rhombohedral InBPSb (R3m) / PET-MAD-S 1.6 (machine-learned potential) (remark: without LO-TO splitting) / top zone-centre optical mode: 687 cm^-1
orthorhombic In2AlAs3 (Imm2) / PBEsol (remark: without LO-TO splitting) / top zone-centre optical mode: 338 cm^-1
tetragonal ordered Ga0.5Al0.5N (P4/mmm), -3% uniaxial strain along [001], other dimensions held / PET-OMat-S (machine-learned potential) (remark: without LO-TO splitting) / top zone-centre optical mode: 705 cm^-1
hexagonal CaCuN (P6_3/mmc) / PBEsol (remark: without LO-TO splitting) / top zone-centre optical mode: 284 cm^-1
hexagonal close-packed titanium, +1.6% biaxial strain in the (0001) plane, other dimensions held / PET-MAD-S 1.6 (machine-learned potential) (remark: without LO-TO splitting) / top zone-centre optical mode: 183 cm^-1
tetragonal TaMo3 (P4/mmm) / PET-OMAD-S (machine-learned potential) (remark: without LO-TO splitting) / top zone-centre optical mode: 246 cm^-1
rock salt titanium carbide, at 3 GPa / r2SCAN (remark: without LO-TO splitting) / top zone-centre optical mode: 519 cm^-1
cubic ScAg2Mg (Fm-3m) / PBEsol (remark: without LO-TO splitting) / top zone-centre optical mode: 242 cm^-1